First-principles data

Formula & Space group & Case & Theory & Remark & Result \\
\hline
cubic RhAl (rhodium aluminide) & Pm-3m, cubic & bound C–vacancy pair, with the vacancy on the Al site,, 1 Al and 4 Rh around the carbon atom & DFT-r2SCAN & - & smallest ħω of the three localized C modes in a rigid host lattice 52 meV; C LVM energy (middle of 3 modes, fixed host) 67 meV; energy of the highest of the three local vibrational modes of C in a frozen host lattice 67 meV \\
gaseous MoCl4⁻ & - & quartet, anion of: molybdenum tetrachloride & B2GP-PLYP-D3(BJ)//ωB97X-D3(BJ) & the doublet is spin-contaminated, so the true gap may differ much & ΔE_elec (doublet − quartet) 0.49 eV \\
cubic Cu (copper) & Fm-3m, cubic & (111) cleavage with Al replacing Cu atoms at the fracture plane, Al areal density 4.52 nm⁻², i.e. 1 per 4 in-plane primitive cells, uncharged cell, interlayer spacing 2.06 Å at the cut & DFT-r2SCAN & this method missed its lab check & segregation energy per Al atom from the bulk to the relaxed fracture surface (negative for an embrittler) -0.24 eV; change in relaxed work of separation ΔW_sep/W_sep,0 relative to the pure crystal -5.6 % \\
CH3CCHC(CH3)O* dissociation to CH3CCHCCH3* + O* on the Al3Sc(111) surface exposing both Al and Sc & - & - & r2SCAN+rVV10//rev-vdW-DF2 & not checked against measurements & energy change of the surface reaction, each species adsorbed on its own -1.81 eV \\
OH-covered wurtzite ZnO(0001) with 5.6 bridging OH groups per nm² & - & reaction O-ZnEt* + O3 → O-Zn(CH2CH2-OOOH)* (oxidant's insertion; following O-H* + ZnEt2 → O-ZnEt* + C2H6; the grafted Zn is bonded to one O and one OH of the surface), slab model with a 1.08 nm² lateral cell & HSE06-D3(BJ)//r2SCAN+rVV10 & not checked against measurements; an electron probably moves on adsorption; its electronic state is in doubt; the polar slab has an unscreened field; the surface has already gained unpaired spins & adsorption energy prior to reaction, negative for binding -0.96 eV \\
Ru(cyclo[CH2CHCHCHCHCH]) adsorbed on Ru(0001) precovered with 9.8 O per nm² & - & slab area 1.02 × 10⁻¹⁴ cm² per cell & rev-vdW-DF2 & this method missed its lab check on clean surfaces & formation energy (reference species: Ru(s), CH4(g), H2(g)) 6.16 eV \\
a free-standing (110) film of 6 cation layers cut from tetragonal (P42/nmc) ZrO2 & - & indexed on a 3.6 × 3.6 × 5.2 Å cell, at -1.5% biaxial strain, bare & PBEsol on r2SCAN+rVV10 geometries & not checked against measurements; it may have no barrier to the lower form; only metastable & surface energy γ (mean of both faces, relative to the equally strained crystal) 1.73 J m-2; excess energy over the strain-free bulk monoclinic polymorph (P21/c) 552.1 meV per cation; vacuum-level difference ΔE_vac between the two sides (absolute value) 0.01 eV \\
bare Rh(111) surface & - & reaction Ru(dmbd)(CO)3 → Ru(dmbd)(CO)2* + CO* (dissociative adsorption; dmbd = 2,3-dimethylbutadiene), slab model with a 0.99 nm² lateral cell & RPBE//r2SCAN+rVV10 & not checked against measurements; its electronic state is in doubt; r2SCAN+rVV10's magnetism here may be an artefact & adsorption energy prior to reaction, negative for binding -0.55 eV; overall reaction energy, from the separated reactants to the product -0.79 eV; reaction energy for the lowest-energy site found, from separated reactants to product -1.61 eV \\
α-quartz silica & P3221, trigonal & carbon–vacancy complex (CSi–VO), charge +1, spin 1/2, about C1 symmetry, nucleus: C with 3 O at 1.27 to 1.28 Å, part of the defect, 3.67 Å from the atom with the most spin & DFT-HSE06 & this charge is never the stable one & isotropic ¹³C hyperfine coupling constant -0.58 MHz; dipolar part of the ¹³C hyperfine interaction, (A∥ − A_iso)/2 0.66 MHz; local spin population from Voronoi analysis 0.022 electrons; integrated p spin density inside the atomic PAW sphere -0.001 electrons \\
rhombohedral ZnInGaO4 (indium gallium zinc oxide) & R3m, rhombohedral & yttrium at the indium position (YIn), direction-averaged, ordered cell, neutral charge state & PBEsol (partly with r2SCAN force constants) + T-matrix and Boltzmann transport & the same calculation in r2SCAN missed its lab check; the real, disordered material conducts heat much less well & critical defect concentration for a 10% drop in κL at 300 K 4.9e+20 per cm³ \\
Si(100)-(2×1), with one Cl on each dimer atom & - & etch step (*Si)2(*SiCl)GeCl → the surface without it + GeCl2(g) (GeCl2 leaving, with its neighbour's Cl; Ge in place of the reacting Si atom), 1.18 nm² cell & RPBE//r2SCAN+rVV10 & r2SCAN+rVV10 missed its lab check on barriers; a spin crossing wasn't calculated; for the first to leave a perfect terrace; other bonds change too; the products lie above the transition state; the saddle covers only part of the step & effective barrier including desorption, defined as the largest rise from any state to a later state 3.50 eV \\
orthorhombic TiSi (titanium monosilicide) & Pnma, orthorhombic & silicon interstitial (Si_{i}) & DFT-r2SCAN & - & Ω_rel (supercell size: 192 sites) 17.9 Å3; shortest defect–Ti distance 2.32 Å; Bader charge on the Si point-defect atom -1.01 e \\
SiBr2I_ads → SiBrI_ads + Br_ads on silicon-terminated tetragonal MoSi2(112) & - & - & harmonic transition-state theory on r2SCAN+rVV10//rev-vdW-DF2 & the same calculation in rev-vdW-DF2 missed its lab check on barriers; the saddle has no imaginary mode on a rigid slab & lg(k_fwd/s⁻¹) at 200 °C 11.1; lg(k_fwd/s⁻¹) at 300 °C 11.4; lg(k_fwd/s⁻¹) at 400 °C 11.5; log10 of the reverse rate constant in s⁻¹ at 300 °C, per site at unit coverages 6.9 \\
MgO (magnesium oxide) & - & magnesium–oxygen divacancy (VMg–VO), charge 0, atom: O with 5 Mg at 1.98 to 2.04 Å, 2.2 Å from the defect & DFT-r2SCAN & - & ground-state Bader charge of O -1.64 e; shift in the QTAIM atomic charge of O from its value in the defect-free crystal 0.03 e \\
non-crystalline In–Ga–Zn oxide with [In]:[Ga]:[Zn] = 5:1:6 & - & Zn atom (bonded to 4 O; 3.24 Å from the defect) at an O vacancy (charge +2; the missing O was bonded to 4 In; nearest metals In at 1.7 Å, In at 2.1 Å, In at 2.3 Å, In at 2.5 Å and Zn at 3.2 Å) & DFT-r2SCAN & not checked against measurements; a learned potential made the glass; includes a lasting rearrangement of the glass; without the cell's charged background, about 0.2 eV higher per unit of positive charge; with the core hole its sign may differ & Zn 1s binding energy shift in the initial-state approximation, relative to the Zn mean in the pristine film 0.59 eV; Zn 1s BE shift (initial state only, same atom, defective minus pristine) 0.35 eV \\
β-silicon nitride & - & phosphorus at the silicon position (PSi) & DFT-r2SCAN & - & net atomic charge of P from Bader analysis, defect charge state +1 3.61 e; net atomic charge of P from Bader analysis, defect charge state -1 2.06 e; net atomic charge of P from Bader analysis, defect charge state -3 0.62 e \\
the gas-phase reaction SiH3(GeH3) → SiH2 + GeH4 & - & - & r2SCAN-D4//PBE0-D3(BJ) & - & reaction enthalpy at 298 K 260.9 kJ mol⁻¹ \\
Al(111) under 3% of biaxial compression & - & - & DFT-PBEsol & - & E_vac − EF 4.13 eV \\
product complex of the gas-phase reaction CoCp(CO)2 + SiH(NH2)3 → CoH(CO)2 + Si(NH2)3(cyclo[CHCHCHCHCH]) & - & singlet; second reactant: a molecular model of a hydride on nitride; surface modeled: silicon nitride & ωB97X-D3(BJ) (ωB97X-V for some structures) & - & entropy minus the summed entropies of the isolated reactants, all at 1 bar and 298 K -205.7 J/(mol K) \\
F on O's site in a stack of amorphous HfO2 between Pt(111) electrodes & - & in a-HfO2, 9.0 Å from the outermost atomic plane of the electrode at interface 1, coordinated by 4 Hf, 9.9×10¹³ cm⁻² & DFT-r2SCAN & one site in one model; includes a wider rearrangement of the stack; not checked against measurements & formation energy at the metal gate Fermi level, chemical potentials from F2 and O2 molecules -0.99 eV \\
gas-phase dissociative ionization e⁻ + RhCp(CO)(N2) → RhCp(N2) + CO⁺ + 2 e⁻ & - & - & B2GP-PLYP-D3(BJ)//ωB97X-D3(BJ) & not checked against measurements; a ground state's spin is unsure & minimum energy thermochemically required for the reaction at 0 K 16.61 eV \\
amorphous gallium-zinc oxide (2:1 Ga:Zn) & - & Zn atom (bonded to 4 O at 1.89 to 2.06 Å), defect-free, melt-quenched sample 2 & HSE06 on r2SCAN geometries & such values missed their lab check; a learned potential made the glass & ⁶⁷Zn quadrupole coupling constant (C_Q) 24.0 MHz \\
bixbyite-phase In2O3 (111) surface after fluorination (3.4 × 10¹⁴ bridging F atoms/cm²) & - & surface In atom (bonded to 5 O; 1.2 Å below the surface's top heavy atom; one of 3 alike) & r2SCAN+rVV10 & - & length of the shortest indium–oxygen bond 2.11 Å; largest bonded In–O distance 2.34 Å \\
atomic F coadsorbed with 8.0 preadsorbed N atoms per nm² on Mo(110) & - & slab area 1.12 × 10⁻¹⁴ cm² per cell & optB88-vdW//rev-vdW-DF2 & the same calculation in rev-vdW-DF2 missed its lab check on clean surfaces & adsorbate binding energy (negative = attractive) -4.59 eV; change in adsorption energy relative to the clean surface (positive = weaker binding) 0.59 eV \\
amorphous gallium-zinc oxide (1:1 Ga:Zn) & - & O atom (bonded to 1 Ga and 2 Zn at 1.83 to 1.97 Å) (the lower in coupling of 2 such), defect-free, melt-quenched sample 1 & LAK on r2SCAN geometries & such values missed their lab check; a learned potential made the glass & ¹⁷O quadrupole coupling C_Q (eQV_zz/h) 3.48 MHz \\
orthorhombic Si2N2O (disilicon dinitride oxide) & Cmc21, orthorhombic & copper at the silicon position (CuSi), charge +1, spin 2, about C1 symmetry, nucleus: Cu with 1 O at 1.78 Å and 3 N at 1.85 to 1.97 Å, part of the defect and with the most spin & DD-PBE0 on HSE06 geometries & transition-metal guests' couplings missed their lab check; much of the isotropic part may be the PAW potential's error; the orbital term is left out, and may be large & A_iso(⁶³Cu) -131 MHz \\
non-crystalline In–Ga–Zn oxide with [In]:[Ga]:[Zn] = 2:1:3 & - & Zn atom (bonded to 4 O; 3.46 Å from the defect) at an O vacancy holding two H (charge +2; as one H on metal and a hydroxyl; the missing O was bonded to 1 In and 2 Zn; nearest metals Zn at 1.9 Å, In at 2.2 Å, Zn at 2.4 Å, In at 3.1 Å and Zn at 3.6 Å) & DFT-r2SCAN & such values missed their lab check; a learned potential made the glass & ⁶⁷Zn quadrupole coupling constant (C_Q) 17.4 MHz; quadrupole asymmetry parameter η 0.79 \\
H-terminated Si0.5Ge0.5(100)-(2×1) (one H per dimer atom) & - & GeH4 adsorbed, 1.22 nm² surface unit cell, gas-phase pressure of 10 Pa & transition-state theory on HSE06-D3(BJ)//r2SCAN+rVV10 & not checked against measurements; one random arrangement of the alloy & log10 of the fractional coverage of physisorbed or chemisorbed intact molecules in equilibrium with the gas at 250 °C, not counting reactions -7.6 \\
N dangling bond (backed by two Si) near the interface of Si3N4 on the polar faces of GaN & - & 4.8 Å into the amorphous Si3N4 from interface 2, the N face, (000-1), of GaN against Si3N4, total charge 0, reaction: N-H + H′2 → N-H′ + HH′ & HISS & one path at one site in one model; not checked against measurements & EFS − EIS 0.00 eV \\
Ga dangling bond back-bonded to three N atoms near the SiO2/GaN(1-100) interface & - & 0.7 Å into the GaN from interface 1, total charge 0, reaction: Ga• + H2 → Ga-H + H & DFT-r2SCAN & one path at one site in one model; a doubtful saddle; no saddle lies above both ends; not checked against measurements & forward energy barrier 0.94 eV \\
an adlayer of CHC on Al-terminated γ-TiAl(110) & - & 1.37 nm² cell & r2SCAN+rVV10//rev-vdW-DF2 & not checked against measurements; the surface itself rearranges; the slab's lower magnetic state isn't used & integral formation energy per adsorbate at 8.8 nm⁻², CH4(g)/H2(g) references 3.14 eV \\
SiClCH2CHCH2* dissociation to SiCH2CHCH2* + Cl* on the NiSi(111) surface exposing both Ni and Si & - & - & r2SCAN+rVV10//rev-vdW-DF2 & not checked against measurements; the surface itself rearranges; a pose that displaces a surface atom is lower & energy change of the surface reaction, each species adsorbed on its own -0.40 eV \\